Computed values

| Crystal | Space group | Case | Theory | Remark | Result |
|---|---|---|---|---|---|
| Al10Cu2Pt3 | I4/mmm | Zn dopant on a Cu site, 1 in every 4 substituted | GGA-PBEsol | - | density of states within about 0.4 eV of the Fermi energy 0.359 states/eV per atom |
| Nb3AsSe3 | P63/m | Sn dopant on an As site, 1 in every 4 substituted | r²SCAN | - | density of states within about 0.4 eV of the Fermi energy 0.439 states/eV per atom |
| ScRh2PtB | P2/m | - | OFR2 | - | density of states within about 0.4 eV of the Fermi energy 0.169 states/eV per atom |
| GaTa8 | Immm | - | BEEF-vdW | - | density of states within about 0.4 eV of the Fermi energy 0.922 states/eV per atom |
| SnZn2Pt9 | P4/mmm | - | MS-PBEl | - | density of states within about 0.4 eV of the Fermi energy 0.665 states/eV per atom |
| ordered SrMg0.25Zn0.75 | I4/mmm | - | MS-B86bl | - | density of states within about 0.4 eV of the Fermi energy 0.770 states/eV per atom |
| Al6Ga3Zn2 | R-3m | - | TASK | - | density of states within about 0.4 eV of the Fermi energy 0.300 states/eV per atom |
| PbSnTi6 | Amm2 | - | HSE | - | density of states within about 0.4 eV of the Fermi energy 0.740 states/eV per atom |
| Ti4SiC2 | Cmcm | - | r²SCAN | - | density of states within about 0.4 eV of the Fermi energy 0.458 states/eV per atom |
| D019 WIr3 | P63/mmc | - | vdW-DF-cx | - | density of states within about 0.4 eV of the Fermi energy 0.563 states/eV per atom |
| Ti7MoCN3 | Cm | - | HSE | - | density of states within about 0.4 eV of the Fermi energy 0.304 states/eV per atom |
| SnNbLi4F12 | C2/m | - | GGA-PBEsol | doubtful: the average over energy may be far from the value at the Fermi level itself, and can even change the other way | density of states within about 0.4 eV of the Fermi energy 0.537 states/eV per atom |
| Sr2RuGa3 | P63/mmc | neutral Ru vacancy, 36-atom cell | r²SCAN | - | density of states within about 0.4 eV of the Fermi energy 0.588 states/eV per atom |
| GaCu2Pt5 | Pbam | - | BEEF-vdW | - | density of states within about 0.4 eV of the Fermi energy 0.614 states/eV per atom |
| MnCr3Hf2 | R-3m | Zr dopant on a Hf site, 1 in every 8 substituted | LAK | - | density of states within about 0.4 eV of the Fermi energy 0.647 states/eV per atom |
| IrCuLaGe2 | I-4m2 | - | HSE03 | - | density of states within about 0.4 eV of the Fermi energy 0.508 states/eV per atom |
| Cu3Co2Pt4 | C2/m | - | GAM | - | density of states within about 0.4 eV of the Fermi energy 0.985 states/eV per atom; DOS spin polarization near E_F -67.00 %; maximum site-projected spin moment 2.093 Bohr magnetons |
| V4Pd3AuNi16 | P-43m | - | GGA-PBEsol | doubtful: the average over energy may be far from the value at the Fermi level itself, and can even change the other way | density of states within about 0.4 eV of the Fermi energy 1.011 states/eV per atom |
| VFe4S4 | I4/m | - | r²SCAN | - | density of states within about 0.4 eV of the Fermi energy 0.709 states/eV per atom; DOS spin polarization near E_F -14.04 %; maximum site-projected spin moment 2.442 Bohr magnetons |
| Ag5SrSe4 | Immm | neutral vacancy on the Se sublattice (6-fold site), simulation box of 30 atoms | DFT-LDA | - | density of states within about 0.4 eV of the Fermi energy 0.422 states/eV per atom |
| Nb2Ta2HfC5 | C2/m | neutral native C interstitial, simulation box of 30 atoms | HSE | - | density of states within about 0.4 eV of the Fermi energy 0.239 states/eV per atom |
| ZnRh5Sc2B2 | P4/mbm | - | SOGGA11 | - | density of states within about 0.4 eV of the Fermi energy 0.367 states/eV per atom |
| Au5Pd5Sc2 | C2/m | Zn dopant on an Au site (next to 4 Au, 6 Pd and 2 Sc), 1 in every 15 substituted | GGA-PBEsol | - | density of states within about 0.4 eV of the Fermi energy 0.321 states/eV per atom |
| Al2TaTi3N2 | P3m1 | neutral Ta-on-Ti antisite defect (site 2 of 3), simulation box of 32 atoms | HSE | - | density of states within about 0.4 eV of the Fermi energy 0.303 states/eV per atom |